compound & symmetry & system & theory & remark & result \\
\hline
Fe$_2$CoPd$_3$Ni$_2$ & R3m & - & PBEsol & - & density of states within about 0.2 eV of the Fermi level 1.005 states/eV per atom; spin polarisation near the Fermi level -59.63 %; largest spin moment on one atom 2.826 μB \\
TaTiWMo$_5$ & I4mm & - & LDA & - & density of states within about 0.2 eV of the Fermi level 0.550 states/eV per atom \\
silicon ditelluride & I4/mcm & under 4.5 GPa & r²SCAN & - & density of states within about 0.2 eV of the Fermi level 0.349 states/eV per atom \\
Cu$_2$Al$_5$ & I4/mmm & -1.5% biaxial strain parallel to (100) & v2-sregTM & - & density of states within about 0.2 eV of the Fermi level 0.358 states/eV per atom \\
Hf$_4$C$_3$O & R$\bar{3}$m & - & PBEsol & - & density of states within about 0.2 eV of the Fermi level 0.278 states/eV per atom \\
Ti$_4$MnAu$_3$ & P4/mmm & - & r2SCAN+rVV10 & - & density of states within about 0.2 eV of the Fermi level 0.677 states/eV per atom; spin polarisation near the Fermi level 6.29 %; largest spin moment on one atom 0.819 μB \\
Zn2GePbAs4 & I-42m & - & LAK & - & density of states within about 0.2 eV of the Fermi level 0.037 states/eV per atom \\
Ta$_2$GaCl$_6$ & C2/m & - & OFR2 & - & density of states within about 0.2 eV of the Fermi level 0.127 states/eV per atom \\
In$_2$B$_2$P$_3$As & P3m1 & - & HSE06 & doubtful & density of states within about 0.2 eV of the Fermi level 0.206 states/eV per atom \\
VSCl & C2/m & - & rev-vdW-DF2 & doubtful: the average over energy may be far from the value at the Fermi level itself, and can even change the other way & density of states within about 0.2 eV of the Fermi level 0.682 states/eV per atom \\
RhCu$_7$ & Fm$\bar{3}$m & +2% biaxial strain parallel to (001) & r2SCAN+rVV10 & - & density of states within about 0.2 eV of the Fermi level 0.419 states/eV per atom; energy relative to the unstrained cell 3.511 meV/atom; mean in-plane stress, positive in tension 2.300 GPa \\
cubic niobium mononitride & - & using the HfN cell parameters & LDA (VWN) & doubtful & density of states within about 0.2 eV of the Fermi level 0.513 states/eV per atom \\
MoIr3Pt4 & I4/mmm & - & r²SCAN & - & density of states within about 0.2 eV of the Fermi level 1.126 states/eV per atom \\
WNi4Al3 & I4/mmm & - & mBEEF & - & density of states within about 0.2 eV of the Fermi level 0.503 states/eV per atom \\
TaCoNi$_2$ & Pmmn & - & r²SCAN & - & density of states within about 0.2 eV of the Fermi level 0.550 states/eV per atom; energy relative to the Amm2 structure 29.07 meV/atom \\
Sr$_4$Au$_3$Sb & I4/mmm & +2% biaxial strain parallel to (001) & LDA (VWN) & - & density of states within about 0.2 eV of the Fermi level 0.572 states/eV per atom \\
Co2WAl2 & I4/mmm & - & r²SCAN & - & density of states within about 0.2 eV of the Fermi level 0.581 states/eV per atom; spin polarisation near the Fermi level -56.86 %; largest spin moment on one atom 1.578 μB \\
TiIrCuAl5 & P3m1 & - & HSE06 & - & density of states within about 0.2 eV of the Fermi level 0.205 states/eV per atom \\
Ir$_7$Mn$_2$ & P$\bar{3}$1m & - & r²SCAN & not the ground state & density of states within about 0.2 eV of the Fermi level 0.780 states/eV per atom; spin polarisation near the Fermi level 23.11 %; largest spin moment on one atom 3.402 μB \\
HfSc$_2$Ga$_4$ & Immm & using the HfTi$_2$Ga$_4$ cell parameters & PBEsol & - & density of states within about 0.2 eV of the Fermi level 0.824 states/eV per atom \\
WCrNi & Imma & -2% biaxial strain parallel to (010) & optPBE-vdW & - & density of states within about 0.2 eV of the Fermi level 1.145 states/eV per atom; energy relative to the unstrained cell 13.02 meV/atom; mean in-plane stress, positive in tension -8.391 GPa \\
CsCl-type LuZn & - & - & r2SCAN+D3(BJ) & - & density of states within about 0.2 eV of the Fermi level 0.625 states/eV per atom; mean Fermi velocity 5.438 10⁵ m/s \\
CdTa$_2$Mo & P4/mmm & using the CdZr$_2$Mo cell parameters & LAK & - & density of states within about 0.2 eV of the Fermi level 0.445 states/eV per atom \\
CrPd$_5$As & P4/mmm & - & r²SCAN & not the ground state & density of states within about 0.2 eV of the Fermi level 0.686 states/eV per atom; spin polarisation near the Fermi level 76.34 %; largest spin moment on one atom 3.244 μB \\
Mn$_2$Rh$_3$As & P$\bar{3}$m1 & using the Mn$_2$Rh$_3$Sb cell parameters & TM & - & density of states within about 0.2 eV of the Fermi level 0.412 states/eV per atom; spin polarisation near the Fermi level 58.65 %; largest spin moment on one atom 3.840 μB \\
delta-tantalum mononitride & Fm$\bar{3}$m & under 2.5 GPa & optB88-vdW & - & density of states within about 0.2 eV of the Fermi level 0.423 states/eV per atom; mean Fermi velocity 9.674 10⁵ m/s \\
CePt & Cmcm & +3.6% uniaxial deformation along [100], cell otherwise fixed & r²SCAN & - & density of states within about 0.2 eV of the Fermi level 2.687 states/eV per atom; mean Fermi velocity 1.532 10⁵ m/s; spin polarisation near the Fermi level 69.74 %; largest spin moment on one atom 0.811 μB \\
Ti$_3$Co$_4$Al & P4/mmm & - & MS0 & - & density of states within about 0.2 eV of the Fermi level 0.342 states/eV per atom; spin polarisation near the Fermi level 88.43 %; largest spin moment on one atom 1.225 μB \\
B2 PdAl & - & +1.6% biaxial strain parallel to (001) & LAK & - & density of states within about 0.2 eV of the Fermi level 0.313 states/eV per atom; mean Fermi velocity 10.72 10⁵ m/s \\
Hg2SnBi5 & Cm & - & PBEsol & - & density of states within about 0.2 eV of the Fermi level 0.468 states/eV per atom \\
MoSi2-type Ti2Pd & I4/mmm & +1% uniaxial strain along [001] & PBEsol & - & density of states within about 0.2 eV of the Fermi level 0.635 states/eV per atom; mean Fermi velocity 4.162 10⁵ m/s; energy relative to the unstrained cell 0.371 meV/atom; uniaxial stress, positive in tension 0.814 GPa \\
BaLaPd$_2$P$_2$ & P$\bar{3}$m1 & -3.6% (0001) biaxial strain, out-of-plane dimension fixed & SG4 & - & density of states within about 0.2 eV of the Fermi level 0.274 states/eV per atom; energy relative to the unstrained cell 51.06 meV/atom; mean in-plane stress, positive in tension -11.23 GPa \\